Computed values

Ni2La (space group I4_1/amd, tetragonal); DFT (r2SCAN) (remark: metallic, and in good metals electrons carry most of the heat); K/G: 4.11; longitudinal elastic wave velocity (v_l): 4.04 km s⁻¹; transverse speed of sound: 1.73 km s⁻¹; Debye sound velocity v_D: 1.95 km s⁻¹; Debye temperature (Θ_D): 218 K; minimum lattice thermal conductivity κ_min: 0.59 W/mK